[PBEsol on rescaled r²SCAN geometries] tantalum (Ta) (Im-3m) (remark: not checked against measurements): bulk ballistic conductance per area at 300 K (along [111]) = 1.80 ×10¹⁵ S/m²
[PBEsol on rescaled r²SCAN geometries] titanium disilicide (TiSi2) (Cmcm) (remark: not checked against measurements): bulk ballistic conductance per area at 300 K (along [001]) = 0.383 ×10¹⁵ S/m²
[DFT (r2SCAN)] dimolybdenum nitride (Mo2N) (I4_1/amd) (remark: not checked against measurements): bulk ballistic conductance per area at 300 K (along [001]) = 0.853 ×10¹⁵ S/m²
[PBEsol on rescaled r²SCAN geometries] nickel monosilicide (NiSi) (Pnma) (remark: not checked against measurements): bulk ballistic conductance per area at 300 K (along [010]) = 0.577 ×10¹⁵ S/m²
[DFT (r2SCAN)] nickel disilicide (NiSi2) (Fm-3m) (remark: not checked against measurements): bulk ballistic conductance per area at 300 K (along [10-1]) = 0.551 ×10¹⁵ S/m²
[PBEsol + non-self-consistent spin-orbit coupling on rescaled r²SCAN geometries] TaP (I41md) (remark: not checked against measurements): bulk ballistic conductance per area at 300 K (along [110]) = 0.0382 ×10¹⁵ S/m²
[DFT (r2SCAN)] IrAl (Pm-3m) (remark: not checked against measurements): bulk ballistic conductance per area at 300 K (along [110]) = 0.306 ×10¹⁵ S/m²
[RPBE on rescaled r²SCAN geometries] copper (Cu) (Fm-3m) (remark: not checked against measurements): bulk ballistic conductance per area at 300 K (along [111]) = 1.06 ×10¹⁵ S/m²
[RPBE on rescaled r²SCAN geometries] aluminum (Al) (Fm-3m) (remark: not checked against measurements): bulk ballistic conductance per area at 300 K (along [100]) = 1.53 ×10¹⁵ S/m²
[RPBE on rescaled r²SCAN geometries] trimolybdenum silicide (Mo3Si) (Pm-3n) (remark: not checked against measurements): bulk ballistic conductance per area at 300 K (along [001]) = 0.804 ×10¹⁵ S/m²
[DFT (r2SCAN)] palladium silicide (Pd2Si) (P-62m) (remark: not checked against measurements): bulk ballistic conductance per area at 300 K (along [11-20]) = 0.357 ×10¹⁵ S/m²
[PBEsol on rescaled r²SCAN geometries] zirconium nitride (ZrN) (Fm-3m) (remark: not checked against measurements): bulk ballistic conductance per area at 300 K (along [001]) = 1.06 ×10¹⁵ S/m²